First-principles data

We ran rVV10 on Ge substituting for S (site 2 of 3) in TiS3 (P21/m) (1 in 24) and found that its net spin moment of the cell is 0.000 μB and its largest spin moment on one atom is 0.210 μB. We ran PBEsol+D3(BJ) on a sodium-on-magnesium substitution (NaMg) in Mg2Cd3Se2Te3 (#119) (1/6 substitution) (remark: doubtful) and found that its net spin moment of the cell is 0.011 μB and its largest spin moment on one atom is 0.003 μB.